bare Ru(0001) versus amorphous SiO2 with 4.1 OH per nm², initial uptake of (1-ethyl-1,4-cyclohexadiene)(ethylbenzene)ruthenium with no inhibitor, precursor at 10 Pa | transition-state theory on optB88-vdW//r2SCAN+rVV10 (no better than guessing on published processes) (remark: r2SCAN+rVV10 missed its lab check on sticking probabilities; first steps on ideal surfaces, not a film's selectivity; one patch of a glass that a learned potential made; the limits are for a further step that takes 1 s or no time; the reference surface relaxed to a lower form; the slab has a lower form; this approach missed its lab check on selectivity; uptake on Ru(0001) may be too high; uptake on SiO2 is rough) | lower bound on the orders of magnitude by which uptake is faster on Ru(0001) than on SiO$_{2}$ at 250 °C 0.0 | lower bound on the orders of magnitude by which uptake is faster on Ru(0001) than on SiO$_{2}$ at 350 °C 0.0 | upper limit of log10 of the uptake rate on Ru(0001) over that on SiO$_{2}$ at 250 °C 4.6 | upper limit of log10 of the uptake rate on Ru(0001) over that on SiO$_{2}$ at 350 °C 5.8